DFT results

At the DFT-r2SCAN level, an O atom (bonded to 1 In and 2 Ga; 2.95 Å from the defect) at interstitial H (charge -1; as H on metal; nearest metals Ga at 1.6 Å, Zn at 1.7 Å, Ga at 3.1 Å, Ga at 3.1 Å and Ga at 3.1 Å) in low-density amorphous InGaZnO4 (5.53 g/cm³) (remark: such values missed their lab check; a learned potential made the glass; usually not the lowest form at this charge) shows a ¹⁷O NMR quadrupolar coupling parameter C_Q of 5.90 MHz and an EFG asymmetry parameter η of 0.10.
At the HSE06 on r2SCAN geometries level, an O atom (bonded to 1 In, 1 Ga and 1 Zn at 1.84 to 2.14 Å) in amorphous In-Ga-Zn oxide (In:Ga:Zn = 2:2:1) (defect-free, quenched sample 2) (remark: such values missed their lab check; a learned potential made the glass) shows a ¹⁷O NMR quadrupolar coupling parameter C_Q of 4.90 MHz.
At the HSE06 on r2SCAN geometries level, an O atom (bonded to 3 In and 1 Zn; 3.30 Å from the defect) at an O vacancy (charge 0; the missing O was bonded to 1 In and 2 Zn; nearest metals In at 1.2 Å, Zn at 2.3 Å, Zn at 2.4 Å, In at 3.0 Å and Zn at 3.1 Å) in amorphous In-Ga-Zn oxide (In:Ga:Zn = 2:1:3) (remark: such values missed their lab check; a learned potential made the glass; includes a lasting rearrangement of the glass) shows a ¹⁷O NMR quadrupolar coupling parameter C_Q of 5.53 MHz.
According to HSE06 on r2SCAN geometries, an O atom (bonded to 4 Ga; to 3 Ga without the defect; 3.49 Å from the defect) at an O vacancy holding one H (charge -1; as H on metal; the missing O was bonded to 3 Ga; nearest metals Ga at 1.3 Å, Ga at 1.6 Å, Ga at 2.6 Å, Ga at 3.5 Å and Ga at 3.5 Å) in amorphous Ga2O3 (a-Ga2O3) (remark: such values missed their lab check; a learned potential made the glass; metals trap two of the electrons, and in HSE06 such forms are almost never as stable as charge +1) has a ¹⁷O NMR quadrupolar coupling parameter C_Q of 2.69 MHz.
According to DFT-r2SCAN, an O atom (bonded to 2 Ga and 2 Zn at 1.95 to 2.02 Å) in a-InGaZnO (In:Ga:Zn = 1:4:1) (defect-free, quenched sample 2) (remark: such values missed their lab check; a learned potential made the glass) has a ¹⁷O NMR quadrupolar coupling parameter C_Q of 3.09 MHz and an EFG asymmetry parameter η of 0.55.
According to LAK on r2SCAN geometries, an O atom (bonded to 3 Ga; 2.36 Å from the defect) at an O vacancy holding two H (charge +2; as one H on metal and a hydroxyl; the missing O was bonded to 2 In, 1 Ga and 1 Zn; nearest metals Zn at 2.0 Å, Ga at 2.1 Å, In at 2.5 Å, In at 2.9 Å and Ga at 3.2 Å) in a-InGaZnO (In:Ga:Zn = 1:2:1) (remark: such values missed their lab check; a learned potential made the glass) has a ¹⁷O NMR quadrupolar coupling parameter C_Q of 5.14 MHz.
According to DFT-r2SCAN, an O atom (bonded to 2 In and 2 Zn; 2.58 Å from the defect) at an O vacancy (charge +2; the missing O was bonded to 3 In and 1 Zn; nearest metals Zn at 2.1 Å, In at 2.2 Å, In at 2.8 Å, In at 2.9 Å and Ga at 3.1 Å) in amorphous In-Ga-Zn oxide (In:Ga:Zn = 2:1:1) (remark: such values missed their lab check; a learned potential made the glass; includes a lasting rearrangement of the glass) has a ¹⁷O NMR quadrupolar coupling parameter C_Q of -1.96 MHz and an EFG asymmetry parameter η of 0.69.
At the LAK on r2SCAN geometries level, an O atom (bonded to 3 In; 2.70 Å from the defect) at an O vacancy holding one H (charge +1; as H on metal; the missing O was bonded to 2 In and 1 Ga; nearest metals In at 2.0 Å, In at 2.1 Å, Ga at 2.8 Å, In at 3.1 Å and Ga at 3.2 Å) in amorphous In-Ga oxide (In:Ga = 2:1) (remark: such values missed their lab check; a learned potential made the glass; includes a lasting rearrangement of the glass) shows a ¹⁷O NMR quadrupolar coupling parameter C_Q of 4.83 MHz.
At the LAK on r2SCAN geometries level, an O atom (bonded to 4 In; 3.51 Å from the defect) at interstitial H (charge -1; as H on metal; nearest metals In at 1.8 Å, In at 2.2 Å, In at 2.8 Å, In at 3.4 Å and In at 3.5 Å) in amorphous In2O3 (remark: such values missed their lab check; a learned potential made the glass; usually not the lowest form at this charge) shows a ¹⁷O NMR quadrupolar coupling parameter C_Q of 3.12 MHz.
According to LAK on r2SCAN geometries, an O atom (bonded to 3 In; 2.70 Å from the defect) at interstitial H (charge -1; as a hydroxyl; nearest metals Zn at 2.6 Å, In at 2.6 Å, Zn at 3.0 Å, In at 3.0 Å and In at 3.2 Å) in a-InGaZnO (In:Ga:Zn = 5:1:3) (remark: such values missed their lab check; a learned potential made the glass; it may ionize in a larger cell; metals trap two of the electrons, and in HSE06 such forms are almost never as stable as charge +1; includes a lasting rearrangement of the glass) has a ¹⁷O NMR quadrupolar coupling parameter C_Q of 5.59 MHz.
At the LAK on r2SCAN geometries level, an O atom (bonded to 1 In and 2 Ga; 2.74 Å from the defect) at an O vacancy holding one H (charge -1; as H on metal; the missing O was bonded to 1 In and 2 Ga; nearest metals Ga at 1.8 Å, In at 2.0 Å, Ga at 2.7 Å, Ga at 3.0 Å and Ga at 3.5 Å) in amorphous In-Ga-O with In:Ga = 3:1 (remark: such values missed their lab check; a learned potential made the glass; it may ionize in a larger cell; metals trap two of the electrons, and in HSE06 such forms are almost never as stable as charge +1) shows a ¹⁷O NMR quadrupolar coupling parameter C_Q of 5.51 MHz.
According to DFT-r2SCAN, an O atom (bonded to 2 In and 2 Zn; 3.12 Å from the defect) at interstitial H (charge +1; as a hydroxyl; nearest metals Zn at 2.4 Å, In at 2.5 Å, Ga at 2.6 Å, Ga at 2.9 Å and In at 2.9 Å) in a-InGaZnO (In:Ga:Zn = 3:1:2) (remark: such values missed their lab check; a learned potential made the glass; includes a lasting rearrangement of the glass) has a ¹⁷O NMR quadrupolar coupling parameter C_Q of 3.76 MHz and an EFG asymmetry parameter η of 0.46.
At the LAK on r2SCAN geometries level, an O atom (bonded to 3 In and 1 Zn; 3.97 Å from the defect) at interstitial H (charge +1; as a hydroxyl; nearest metals Zn at 2.4 Å, Zn at 2.5 Å, In at 2.8 Å, Ga at 3.0 Å and In at 3.1 Å) in amorphous In-Ga-Zn oxide (In:Ga:Zn = 2:1:2) (remark: such values missed their lab check; a learned potential made the glass) shows a ¹⁷O NMR quadrupolar coupling parameter C_Q of -1.40 MHz.
According to HSE06 on r2SCAN geometries, an O atom (bonded to 3 In and 1 Zn; 3.71 Å from the defect) at an O vacancy holding two H (charge 0; as two H on metals; the missing O was bonded to 4 In; nearest metals In at 2.1 Å, In at 2.2 Å, In at 2.7 Å, In at 3.0 Å and In at 3.5 Å) in amorphous In-Zn-O with In:Zn = 2:1 (remark: such values missed their lab check; a learned potential made the glass; the structure isn't a minimum in HSE06; the sign means little, as η is near 1) has a ¹⁷O NMR quadrupolar coupling parameter C_Q of 2.80 MHz.